Calculated properties

[SevenNet-l3i5 (machine-learned potential)] Fe3MnNi5Pd [#25] (remark: doubtful: the cell and its end members may not have kept one structure): enthalpy of mixing ΔH_mix from the Pmmm end members Fe4PdNi5 and Mn4PdNi5 = 7.950 meV atom⁻¹